{"formula": "NbMo2", "sg": "I4/mmm", "xc": "r²SCAN", "average volume per atom [A^3/atom]": 16}
{"formula": "CdMgSSe", "sg": "Pm", "xc": "optB88-vdW", "theoretical widest gap in the density of states around EF [eV]": 1.467, "theoretical highest occupied to lowest unoccupied eigenvalue gap [eV]": 1.467}